Crystal; Case; Functional; Hirshfeld charge q(Si) at the product's reaction site [e]
gas-phase reaction C6H5NH2 + cyclo[OSiH2OSiH2OSiH2] → C6H5NHSiH2OSiH2OSiH2OH; "second reactant: a molecular model of a siloxane ring of three Si; surface modeled: silica"; ωB97X-D3(BJ); 0.46
the gas-phase reaction H2O + cyclo[OSiH2OSiH2OSiH2] → HOSiH2OSiH2OSiH2OH; "second reactant: a molecular model of a siloxane ring of three Si; surface modeled: silica"; ωB97X-D3(BJ); 0.48
the gas-phase reaction CH3CH2SH + cyclo[NHSiH2NHSiH2] → CH3CH2SSiH2NHSiH2NH2; "second reactant: a molecular model of a silazane ring of two Si; surface modeled: silicon nitride"; ωB97X-D3(BJ); 0.33
the gas-phase reaction H2O + cyclo[CH2SiH2CH2SiH2] → CH3SiH2CH2SiH2OH; "second reactant: a molecular model of a carbosilane ring of two Si; surface modeled: a low-k organosilicate"; ωB97X-D3(BJ); 0.39